At the r²SCAN+SOC level, La5ScO9 (Cm) (remark: doubtful: it includes the strain energy of another functional's geometry) shows an energy of mixing from Sc2O3 and La2O3 in the C2/m structure of 38.15 meV/atom.